DFT results

Calculations on a neutral vacancy on the La sublattice (V(La)) (next to 3 S and 3 Se) in La8AsSe4S3 [R-3m, #166] (32-atom cell, chemical potentials of the pure elements) with DFT (PBEsol) (remark: doubtful) yield a formation energy E_f of 2.7 eV.

With HSE06 hybrid DFT, we obtain for CuHg2GaTeS3 [Cm] (remark: doubtful: it includes the strain energy of another functional's geometry) a mixing energy relative to CuHg2GaS4 and CuHg2GaTe4 in the I-42m structure of 26.16 meV atom⁻¹.

With HSE06 hybrid DFT, we obtain for an Ag-on-W substitution (Ag(W)) in monoclinic tungsten diphosphide (dopant: Ag, 16.7%) a near-Fermi-level density of states (DOS, window half-width ≈ 0.4 eV) of 0.219 states/eV per atom.

Calculations on MgLaPd2 [R-3m, #166] with r2SCAN meta-GGA yield a near-Fermi-level density of states (DOS, window half-width ≈ 0.2 eV) of 0.422 states/eV per atom and an average Fermi velocity of 5.469 10⁵ m/s.

Calculations on V7CrC4O4 [Cm, #8] with DFT (PBEsol) (remark: doubtful: the reference from which the result counts may be unsound) yield a mixing energy relative to V2CO and Cr2CO in the P63/mmc structure of -2.697 meV atom⁻¹.

With DFT (PBEsol), we obtain for the (100) surface of CaPdAgSi2 [I-4m2] (4.2 Å film) a calculated Eg of 0.0 eV.

Calculations on NbWMo3 [I4mm, #107] with HSE03+SOC yield a near-Fermi-level density of states (DOS, window half-width ≈ 0.2 eV) of 0.342 states/eV per atom.

Calculations on a film, in (001) orientation, of sodium antimony disulfide (t ≈ 11 Å, outermost Na atoms replaced with Ag) with BEEF-vdW yield a calculated Eg of 0.5 eV.

Calculations on Ba2SrSn2Sb4 [C2/m, #12] with DFT (PBEsol) yield a compression modulus of 25 GPa.

With r2SCAN+SOC, we obtain for V3W3Mo2 [Immm] a near-Fermi-level density of states (DOS, window half-width ≈ 0.2 eV) of 0.535 states/eV per atom.

Calculations on the (10-10) face of PdNi5 [P-62m, #189] (film thickness 7.5 Å) with DFT (PBEsol) yield a work function φ of 4.6 eV.

With HSE06+D3(BJ), we obtain for a neutral vacancy on the Se sublattice (V(Se)) (site 4 of 5) in Ti2Pt2Se5Te3 [P3m1, #156] (simulation box of 36 atoms) a total spin moment ms of the cell of 0.469 Bohr magnetons and a maximum atom-resolved spin moment of 0.206 Bohr magnetons.

Calculations on the (10-10) face of NbV2 [P63/mmc, #194] (film thickness 4.4 Å) with DFT (PBEsol) yield a work function φ of 4.2 eV.

Calculations on the (010) face of Y3Co2Sn3 [C2/m, #12] (film thickness 6.5 Å) with HSE06 hybrid DFT yield a work function φ of 4.2 eV.

Calculations on a W-on-In substitution (W(In)) in CuAl2-type AgIn2 (1 out of 16) with MACE-MPA-0 (machine-learned potential) yield a substitutional energy of 3.0 eV.

With HSE06 hybrid DFT, we obtain for Ti6CoCu5 [Cmm2] (remark: doubtful: it includes the strain energy of another functional's geometry) a formation enthalpy of -0.1 eV per atom.